At the r2SCAN+rVV10 level, a loss peak (mostly the antisymmetric deformation of CH3 bonded to N) in the infrared difference spectrum (after less before, reacting groups only, field normal to the surface, 20 cm-1 line width) of the step O-Hf(C5H5)(NMe2)(OH)* + H2O → O-Hf(C5H5)(OH)2* + HNMe2 (earlier: HfCp(NMe2)3 binds at O-H and loses NMe2 as HNMe2, then H2O replaces the grafted group's NMe2 with OH, releasing HNMe2) on α-cristobalite SiO₂(101) surface with 4.9 single silanol groups per nm² (1.6 nm² surface cell) (remark: such values missed their lab check in r2SCAN+rVV10; the product may have lower forms) shows a harmonic wavenumber of 1511 cm-1. According to rev-vdW-DF2, the band of the bend of OH bonded to Al and In (the lower in wavenumber of 2 such; one mode per cell) at the reacting site after the step O-AlCl2* + H2O → O-AlCl(OH)* + HCl (earlier: AlCl3 monomer binds at O-H and loses Cl as HCl) on amorphous InGaZnO₄ surface model (OH coverage = 6.9 nm⁻²) (1.2 nm² surface cell) (remark: such values missed their lab check in r2SCAN+rVV10; one small patch, and a learned potential made the glass; the product may have lower forms) has a harmonic wavenumber of 763 cm-1. At the PBEsol level, the band of the O-H stretch of hydrogen-bonded OH bonded to two Hf (one mode per cell) at the reacting site before the step O-H* + O-MoO2Cl* → (O)2MoO2* + HCl (earlier: MoO2Cl2 binds at O-H and loses Cl as HCl) on hydroxylated monoclinic HfO2(001), with 7.6 bridging OH per nm² (1.1 nm² cell) (remark: such values missed their lab check in r2SCAN+rVV10) shows a harmonic wavenumber of 2602 cm-1. At the r2SCAN+rVV10 level, the band of the bend of CH bonded to two C and Ru (mixed with the C-C stretch of CH bonded to two C and Ru; wag of CH2 bonded to two C; the highest in wavenumber of 5 such; one mode per cell) at the reacting site after the step Si-H* + Ru(EtCp)(dmpd) → Si-Ru(EtCp)* + Hdmpd (dmpd = 2,4-dimethylpentadienyl) on H/Si(100)-(2×1) at 1 ML coverage (one H on each dimerized Si) (1.2 nm² surface cell) (remark: the product may have lower forms) shows a harmonic wavenumber of 1328 cm-1.